First-principles data

Calculations on the reaction B-N + H2S → B-SH + H-N of one molecule with one B-N bond in sp²-bonded a-BN (one representative bond, d(B–N) = 1.42 Å, forming ∠B–N–B = 102° and 115°, attacked B bound to 3 N, leaving N to 3 B) with transition-state theory on r²SCAN+rVV10 (remark: not checked against measurements; the glass is a bond-switching model; the attacked bond doesn't fully break; no tunnelling or back reaction) yield a log10 of the prefactor in s⁻¹ (including the zero-point term, 25 °C) of 13.8, a log10 of the rate constant in s⁻¹ (once the molecule is beside the bond, 400 °C) of -0.4, a log10 of the rate per bond in s⁻¹ (in equilibrium with the gas at 1 bar, 400 °C) of -9.4, a log10 of the prefactor in s⁻¹ (including the zero-point term, 400 °C) of 13.1, a log10 of the rate constant in s⁻¹ (once the molecule is beside the bond, 900 °C) of 5.2 and a log10 of the rate per bond in s⁻¹ (in equilibrium with the gas at 1 bar, 900 °C) of -3.3.